Computed values

| Crystal | Space group | Case | Method | Remark | Surface energy γ [J/m2] |
|---|---|---|---|---|---|
| Mg5Sb | Cmmm | (100) surface, 4.4 Å film | BEEF-vdW | doubtful: it includes the strain energy of another functional's geometry | 0.68 |
| CdHg4SSe4 | Imm2 | (010) surface, 6.5 Å film | LDA | doubtful: it includes the strain energy of another functional's geometry | 0.44 |
| monoclinic Sr₃Al₂Sn₄ | C2/m, No. 12 | (010) facet, 6.8-Å-thick slab | r2SCAN | - | 0.72 |
| trigonal K₂AlF₆ | P-3m1, No. 164 | (10-10) facet, 9.7-Å-thick slab | HISS | doubtful: it includes the strain energy of another functional's geometry | 0.17 |